DFT results

Al2IrRhCa [P4/nmm, No. 129] by r²SCAN => energy width ΔE of the hyperbolic window 0.00 eV, average interband contribution to Im(ε) in the 800–2500 nm range 37
AlTi6Sb2 [P-62m, No. 189] by r²SCAN => reflectivity at 450 nm 50 %, reflectivity at 550 nm 45 %, reflectivity at 633 nm 49 %, reflectivity at 650 nm 50 %